Computed values

Ca2LaIr in Pnma, #62 by HSE (remark: doubtful: it includes the strain energy of another functional's geometry) => enthalpy of formation -0.38 eV atom⁻¹
CsTlCdTiO4 in I-4, #82 by r²SCAN => atomic volume 19.1 Å^3/atom
Al2AsN in Cm by r²SCAN => electron effective mass 0.22 mₑ
ScNi2Si in P6_3/mmc, #194, neutral vacant nickel site, 32 atoms per supercell, pure elements as reference by PET-OMat-S (machine-learned potential) => ΔEf 1.46 eV
Cu2GeSTeSe in P1 by DFT-LDA => mean density of states in a window of roughly ±0.4 eV centred on EF 0.305 states/eV per atom
Ti4VCrN6 in C2/m, #12, neutral nitrogen interstitial, 24 atoms per supercell, pure elements as reference by HSE (remark: doubtful: it includes the strain energy of another functional's geometry) => ΔEf 4.27 eV
Cd3STe2 in P3m1, #156 by HSE => calculated largest gap near EF 0.960 eV, calculated HOMO-LUMO gap 0.960 eV
Ba4Ag8SnBiAs6 in I-42m, #121 by GGA-PBEsol => enthalpy of mixing ΔH_mix from the P-4m2 end members Ba2Ag4BiAs3 and Ba2Ag4SnAs3 1.210 meV per atom
Cd2Zn5Te7 in R3m, neutral Te vacancy (site 4 of 7), 42-atom cell by revPBE0 (remark: doubtful: the k-mesh, or the interpolation on it, may be too coarse) => calculated largest gap near EF 2.442 eV, calculated HOMO-LUMO gap 2.442 eV
Cu2SiS3, thin (010)-oriented layer, thickness t ≈ 11 Å (ordered-cell indices), O substitution at the outermost S sites by HSEsol => ionization energy 5.33 eV
AgMnSe2 in P-3m1 by DFT-LDA => mean density of states in a window of roughly ±0.4 eV centred on EF 0.404 states/eV per atom, electron spin polarization in an energy window around EF 78.76 %, maximum local spin moment 4.205 μ_B
Ba4CaInAl5 in P-6m2, #187, neutral vacant barium site (14-fold site), supercell of 44 atoms by r2SCAN+SOC => mean density of states in a window of roughly ±0.4 eV centred on EF 0.581 states/eV per atom
CuMnZrS4 in Imma, #74, tellurium on the sulfur site (next to 1 Cu, 1 Mn and 2 Zr), 1-in-16 replacement by HISS => net μ_spin per cell 16 μ_B, maximum local spin moment 4.423 μ_B
K2BaMnV2O8 in P-3m1, #164, neutral vacant oxygen site (2-fold site), 28 atoms per supercell, pure elements as reference by GGA-PBEsol => ΔEf 5.29 eV
VMo2 in P2_1/m, #11, (001) slab, slab thickness = 14.9 Å by HISS => mean density of states in a window of roughly ±0.2 eV centred on EF 0.480 states/eV per atom
Ba2Au3Ge in Pmm2, neutral Ge-on-Au antisite (next to 1 Au and 2 Ge), 24-atom cell, from the pure elements by GGA-PBEsol => ΔEf 0.16 eV
Al4P2AsSb in P3m1 by BEEF-vdW (remark: doubtful: it includes the strain energy of another functional's geometry) => enthalpy of formation -0.41 eV atom⁻¹
MgV4S8 in F-43m, #216, (001) slab, slab thickness = 14.6 Å by GGA-PBEsol => maximum local spin moment 1.458 μ_B
Y3Sb in P1, #1, neutral hydrogen interstitial defect, supercell of 32 atoms by r²SCAN => mean density of states in a window of roughly ±0.4 eV centred on EF 1.176 states/eV per atom
NbW3S7Se in P3m1, #156 by r2SCAN+D3(BJ) => a-axis lattice constant 3.224 Å, c-axis length 24.71 Å
MgCd2Se3 in C2/m, #12, (110) slab, slab thickness = 11.2 Å by r2SCAN+rVV10 (remark: doubtful: it includes the strain energy of another functional's geometry) => specific surface energy 0.64 J m-2
Al2TaNbO8 in Cm, #8, neutral vacant oxygen site (site 7 of 8), supercell of 36 atoms by r2SCAN0 => calculated largest gap near EF 3.597 eV, calculated HOMO-LUMO gap 2.708 eV
V5Mo in Cmmm, #65 by HISS (remark: doubtful: it relaxed to a cell whose proportions differ from the given one's by over 8%) => mean density of states in a window of roughly ±0.4 eV centred on EF 0.724 states/eV per atom
SnPtO4 in C2/m, #12, nanosheet, 3 monolayers by sX-LDA => electron affinity (EA) 5.53 eV